Calculated properties

InGaZnO<sub>4</sub> (amorphous), O atom (bonded to 2 In, 1 Ga and 1 Zn; 2.80 Å from the defect) at an O vacancy holding one H (charge +1; as H on metal; the missing O was bonded to 1 In, 2 Ga and 1 Zn; nearest metals Ga at 1.8 Å, Zn at 2.1 Å, In at 2.3 Å, Ga at 2.3 Å and Ga at 3.4 Å) by r²SCAN (remark: not checked against measurements; a learned potential made the glass; without the cell's charged background, about 0.2 eV higher per unit of positive charge; with the core hole its sign may differ) → initial-state O 1s core-level binding energy shift relative to the O average in the defect-free film 0.40 eV, initial-state chemical shift of the O 1s XPS binding energy from the same atom's defect-free value 0.24 eV